Si(001)-2×1 with adsorbed H on all spectator sites, band of the Ge-H stretch of GeH2 bonded to two Si (the higher in wavenumber of 2 such; one mode per cell) at the reacting site before the step Cl* + H* → HCl(g) (with both atoms from the first of two neighbouring top atoms that aren't dimerised (SiH-Cl and GeH-H); each site atom also has an outer H), in-plane cell area of 2.4 nm² | DFT-PBEsol (remark: not checked against measurements) | infrared band strength per cell for out-of-plane polarisation: 2.8 km/mol
(100) surface of Si₀.₅Ge₀.₅ in the 2×1 reconstruction with one Cl at each end of every dimer, etch step (*Ge)SiCl3 → *GeCl + SiCl2(g) (SiCl2 leaving; once the site has reacted with 2 HCl), at the Si initially coordinated to three Cl (2.03, 2.03, 2.04 Å) and one Ge (2.43 Å), cleavage of its 2.03 and 2.43 Å bonds, 1.22 nm² surface cell | r²SCAN+rVV10 (remark: includes the strain of a crowded layer; one random arrangement of the alloy) | dipole change Δμ per cell along the outward surface normal (TS minus starting surface): -0.25 e Å | Hirshfeld charge on the reacting Ge atom at the transition state: 0.11 e | Hirshfeld charge on the reacting Si atom at the transition state: 0.18 e | Hirshfeld charge on the reacting Cl atom at the transition state: -0.06 e
adsorbate-free Au(111) surface, ordered monolayer of the carboxylic acid C13H26O2 (R-COOH → RCOO* + ½ H2, R = dodecyl), molecules packed at 4.58 per nm², 1 to a cell | BEEF-vdW on rev-vdW-DF2 geometries (remark: this kind of calculation missed its lab check; such changes were mostly too negative; without the herringbone reconstruction) | work function shift ΔΦ on coating: -0.62 eV
the reaction MoCl5(g) + 5/2 H2(g) → Mo(s) + 5 HCl(g) | ωB97M(2) with measured sublimation enthalpies (remark: the same calculation in ωB97M-V missed its lab check) | Δ_rH(298 K): -0.66 eV
the gas-phase dissociative electron attachment e⁻ + GeEt → Ge + C2H5⁻ | ωB97M-V//ωB97X-D3(BJ) (remark: not checked against measurements; an atom's spin-orbit lowering may be too small) | thermochemical onset at 0 K: 2.67 eV
amorphous InGaZnO4 with 6.9 OH per nm², reaction C4H9S* + H* → BuSH at a full inhibitor layer of butanethiol (bound by BuSH + OH* → C4H9S* + H2O; 5.2 per nm²), 1.16 nm² cell | transition-state theory on HSE06-D3(BJ)//r²SCAN+rVV10 (remark: r2SCAN+rVV10 missed its lab check on layers' densities and losses; one patch of a glass that a learned potential made; the slab has a lower form) | E_a(forward, 250 °C) in the Arrhenius rate law: 1.30 eV | decadic logarithm of the rate constant for the forward step in s⁻¹ at 250 °C: 0.4 | log10 of the rate constant of the reverse reaction in s⁻¹ at 250 °C: 11.9 | Arrhenius-form activation energy for release of the gaseous product from the surface at 250 °C: 0.85 eV | log10 of the rate coefficient for desorption of the gaseous product in s⁻¹ at 250 °C: 9.7
the gas-phase dissociative electron attachment e⁻ + SiH3Cl → SiH3 + Cl⁻ | PBE0-D3(BJ)//ωB97X-D3(BJ) (remark: not checked against measurements) | thermochemical onset at 0 K: 1.02 eV
OH⁺ + TiCl₂ + 2e⁻ fragmentation channel of gas-phase TiCl₂(OH) under electron impact | r²SCAN-D4//ωB97X-D3(BJ) (remark: not checked against measurements) | thermochemical onset at 0 K: 18.03 eV
the reaction Ti(N(CH3)2)2(Cp)* → Ti(N(CH3)2)(Cp)* + N(CH3)2* on Al-terminated γ-TiAl(110) | r²SCAN+rVV10//rev-vdW-DF2 (remark: the same calculation in rev-vdW-DF2 missed its lab check; the energy of spin polarization is rev-vdW-DF2's; the program warned about an electronic state; the slab's lower magnetic state isn't used) | activation energy from the adsorbed reactant: 0.71 eV
monoclinic (P21/c) ZrO2 with Al on 6.25% of the cation sites, Ge on 3.12% of the cation sites and compensating vacancies on 1.56% of the O sites, stress-free, one quasi-random Zr29Al2GeO63 cell | HSE06 on r²SCAN+rVV10 geometries (remark: not checked against measurements) | calculated bandgap energy (counting any defect levels): 5.05 eV
free pair of neutral fluorine and zinc atoms, state: lowest found, energy reference: free atoms | scalar-relativistic LDA (remark: not checked against measurements) | pair potential V(r) at r = 0.15 Å: 9148.9 eV | pair potential V(r) at r = 0.2 Å: 5195.1 eV | pair potential V(r) at r = 0.25 Å: 3269.4 eV | pair potential V(r) at r = 0.3 Å: 2204.4 eV | pair potential V(r) at r = 0.35 Å: 1486.2 eV | pair potential V(r) at r = 0.4 Å: 1018.2 eV
(112̄0) 180° domain wall in wurtzite AlN, armchair domain wall between opposite polarities, +3% biaxial strain transverse to the polar axis | r²SCAN+rVV10 | average length of the bonds formed by Al within a ferroelectric domain: 1.918 Å | l_av(Al), domain wall: 1.914 Å | average bond distance around Al in the transition state of domain-wall migration: 1.927 Å
Al₀.₇₅Sc₀.₂₅N (wurtzite), Ge content 12.5% of cation sites, compensating cation vacancies 4.17% of cation sites, no applied stress, one SQS realization with cell contents Al₂₈Sc₁₂Ge₆N₄₈ | DFT (r2SCAN) (remark: the same calculation in r2SCAN+rVV10 missed its lab check) | square of the thickness-mode electromechanical coupling factor k_t: 12.6 %
a-InGaZnO (In:Ga:Zn = 2:2:1), O atom (of a hydroxyl; neighbours Ga at 1.89 Å (which has 4 O), In at 2.17 Å (6 O); H at 0.994 Å; 0.99 Å from the defect) at interstitial H (charge +1; as a hydroxyl; nearest metals Ga at 2.4 Å, In at 2.5 Å, Ga at 2.7 Å, Ga at 2.8 Å and In at 3.2 Å), spectral broadening 1 eV, measured ZnO peak used as the energy calibration standard | r²SCAN with half a core hole (remark: such values missed their lab check; a learned potential made the glass) | oxygen K-edge XAS onset (0.25 Mb cross-section threshold): 533.31 eV | normalized first moment of the O K-edge XAS spectrum over 528–548 eV: 540.34 eV | oxygen K-edge absorption peak energy (1st of 2 peaks): 534.1 eV | energy position of oxygen K-edge XANES peak 2 of 2: 540.1 eV
transition state of the gas-phase reaction Hf(CH3)2Cp2 + Si(OH)(OSiH3)3 → Hf(OSi(OSiH3)3)(CH3)Cp2 + CH4, singlet path; second reactant: a molecular model of a lone silanol; surface modeled: silica | ωB97X-D3(BJ) | unsigned imaginary frequency ν_i: 296 1/cm | Hf–H bond length (additional bond between the reactants): 2.25 Å | bond order (Mayer) of the additional Hf···H bonding interaction between the reactants: 0.14 | Hirshfeld group charge Q of the atoms originating from the first reactant: 0.04 e
gaseous Ta(NtBu)H, name: (tert-butylimido)hydridotantalum | r²SCAN-D4//ωB97X-D3(BJ) (remark: not checked against measurements; a ground state's spin is unsure; lacks the spin-orbit correction) | ionisation energy (vertical): 6.62 eV | adiabatic IP: 6.53 eV | vertical electron affinity (VEA): 0.77 eV | adiabatic electron affinity (EA_a): 0.84 eV
polar orthorhombic (Pca21) ZrO2 with La on 3.12% of the cation sites and Cl on 1.56% of the anion sites, stress-free, one quasi-random Zr31LaO63Cl cell, single domain, axis 1 the long one and 3 along the polarization as counted from fluorite | r²SCAN+rVV10 (remark: not checked against measurements) | elastic modulus C11: 351 GPa | elastic modulus C22: 364 GPa | elastic modulus C33: 356 GPa | elastic modulus C23: 121 GPa | elastic modulus C13: 100 GPa | elastic modulus C12: 139 GPa
gas-phase reaction RuCpEt(CO)2 + H2 → RuCpH(CO)2 + C2H6 | transition-state theory on CCSD(T)//PBE0-D3(BJ) (remark: not checked against measurements; oxidative addition wasn't searched) | log10 of the pseudo-first-order rate coefficient (s⁻¹) at 200 °C under 100 Pa of the co-reactant: -18.7 | log10 of the pseudo-first-order rate coefficient (s⁻¹) at 300 °C under 100 Pa of the co-reactant: -14.7 | log10 of the pseudo-first-order rate coefficient (s⁻¹) at 400 °C under 100 Pa of the co-reactant: -11.9
otherwise H-covered Ge0.875Sn0.125(001)-2×1, strained to the lattice of Ge (−1.9%), reaction Cl* + H* → HCl(g) (recombinative desorption) at neighbouring atoms of two dimers in one row (Ge-Cl and Ge-H), 2.56 nm² cell | transition-state theory on HSE06-D3(BJ)//r²SCAN+rVV10 (remark: r2SCAN+rVV10 missed its lab check on barriers; one random arrangement of the alloy; the products lie above the transition state; the saddle may be that of another motion) | base-10 logarithm of the barrier-crossing rate constant in s⁻¹ at 300 °C: -3.9 | base-10 logarithm of the barrier-crossing rate constant in s⁻¹ at 400 °C: -1.3 | base-10 logarithm of the barrier-crossing rate constant in s⁻¹ at 500 °C: 0.6
OH-terminated α-quartz SiO₂(0001) with 9.7 geminal OH groups per nm², ordered monolayer of the silanetriol C8H20O3Si (O-H* + R-Si(OH)3 → O-Si(OH)2R* + H2O, R = octyl), molecules packed at 4.87 per nm², 1 to a cell | optB88-vdW on rev-vdW-DF2 geometries (remark: this kind of calculation missed its lab check; such changes were mostly too negative; the silanes aren't cross-linked) | work function shift ΔΦ on coating (vacuum-level step, excluding band bending): -0.97 eV
cubic GaIrLi₂ [F4̄3m], r2SCAN-relaxed structure | DFT-PBEsol | ⟨v_F⟩: 8.84 ×10⁵ m/s
gas-phase reaction SiMe3(OiPr) → SiMe3(OH) + propene | ωB97M(2)//PBE0-D3(BJ) (remark: not checked against measurements) | one-step enthalpic barrier at 298 K: 259.9 kJ/mol
cubic W (wolfram) [Im3̄m], vacancy-mediated Cu diffusion, replacing tungsten, with a tungsten-site vacancy as its partner | RPBE on r²SCAN geometries (remark: not checked against measurements) | migration barrier in all three dimensions: 1.75 eV | maximum saddle-point energy of the dopant-moving jumps, with the lowest dopant–vacancy pair as zero: 0.46 eV | E_b(solute–vacancy), with E_b > 0 for attraction: 0.24 eV
otherwise uncovered (101̄0) surface of GaN, reaction Ga(CH3)2* + H* → GaCH3* + CH4(g) (elimination from an adsorbed fragment; the group's CH3 leaves with the other site's H) at two bonded surface atoms (Ga-H and N-Ga(CH3)2), A = 1.32 nm² per surface cell | transition-state theory on HSE06-D3(BJ)//r²SCAN+rVV10 (remark: not checked against measurements) | base-10 logarithm of the barrier-crossing rate constant in s⁻¹ at 700 °C: 1.4 | base-10 logarithm of the barrier-crossing rate constant in s⁻¹ at 900 °C: 3.5 | base-10 logarithm of the barrier-crossing rate constant in s⁻¹ at 1100 °C: 5.0